Computed values

formula; symmetry; system; lab value; method; remark; result
Hf2TiS3Se3; P3m1; -; -; rSCAN; -; directionally averaged hole effective mass (harmonic mean) 0.207 m0
GeHfO4; Cmmm, orthorhombic; -; -; mBJ; -; directionally averaged hole effective mass (harmonic mean) 2.027 m0
gallium phosphide; -; (110) biaxial strain, ε∥ = +2%, ε⊥ = 0; unstrained GaP (sphalerite, F-43m): hole mass = 0.67 m_e; revPBE; -; directionally averaged hole effective mass (harmonic mean) 0.210 m0
ordered Sn0.5Si0.5O2; F-43m, cubic; -; -; PBE; doubtful; directionally averaged hole effective mass (harmonic mean) 2.497 m0
Ga2Al3P2As3; R3m; -; -; LDA; -; directionally averaged hole effective mass (harmonic mean) 0.210 m0
PtP2SnSe6; C2, monoclinic; -0.5% [001] uniaxial strain; -; rev-vdW-DF2; -; "directionally averaged hole effective mass (harmonic mean) 1.849 m0; strain energy 0.082 meV/atom; applied uniaxial stress (σ > 0 for tension) -0.138 GPa"
ordered WS1.5Te0.5; -; two-dimensional structure; -; PBE; doubtful; directionally averaged hole effective mass (harmonic mean) 3.210 m0
ScInGa2O6; R3, rhombohedral; -0.75% (0001) biaxial strain; -; PBEsol; doubtful; directionally averaged hole effective mass (harmonic mean) 2.750 m0
In3GaSe3S; P3m1; -0.5% biaxial strain in the (0001) plane; -; PBE+D3(BJ); -; "directionally averaged hole effective mass (harmonic mean) 0.176 m0; strain energy 0.384 meV/atom; average in-plane normal stress (+ tensile, − compressive) -0.432 GPa"
MgNiO2; R-3m; +2.4% biaxial strain in the (0001) plane; -; PW91; doubtful; directionally averaged hole effective mass (harmonic mean) 4.051 m0
CaY2Ta2O9; I4/mmm, tetragonal; under 4 GPa pressure; -; r²SCAN; doubtful; directionally averaged hole effective mass (harmonic mean) 1.798 m0
BaSrHf2O6; P4/mmm, tetragonal; -; -; PBEsol; doubtful; directionally averaged hole effective mass (harmonic mean) 1.181 m0
Hf2TiSnS8; Cm, monoclinic; +1.5% (100) biaxial strain; -; PBE+D3(BJ); doubtful: the gap is so narrow that the bands may be inverted; directionally averaged hole effective mass (harmonic mean) 0.655 m0
Rb2AgTaS4; Fddd; on the lattice of Cs2AgTaS4; -; PBE; -; directionally averaged hole effective mass (harmonic mean) 1.851 m0
Ge2SiN4; R3m, rhombohedral; +4.5% (11-20) biaxial strain; -; GLLB-SC; -; directionally averaged hole effective mass (harmonic mean) 1.018 m0
Li2TaNbO6; C2/c, monoclinic; -; -; LDA; -; directionally averaged hole effective mass (harmonic mean) 1.574 m0